Simulation summary

CsSbF6 (R-3m) / r²SCAN / 5p orbital population per Cs atom (occupied states): 6.0 / DOS-weighted average of E − E_VBM over occupied Cs 5p states: -3.13 eV / 5s orbital population per Sb atom (occupied states): 0.6 / DOS-weighted average of E − E_VBM over occupied Sb 5s states: -6.52 eV / 5p orbital population per Sb atom (occupied states): 0.8 / DOS-weighted average of E − E_VBM over occupied Sb 5p states: -3.33 eV
F6InTa (#166) / r²SCAN / 5s orbital population per In atom (occupied states): 1.9 / DOS-weighted average of E − E_VBM over occupied In 5s states: -0.58 eV / 5p orbital population per In atom (occupied states): 0.3 / DOS-weighted average of E − E_VBM over occupied In 5p states: -4.70 eV / 5d orbital population per Ta atom (occupied states): 2.0 / DOS-weighted average of E − E_VBM over occupied Ta 5d states: -5.63 eV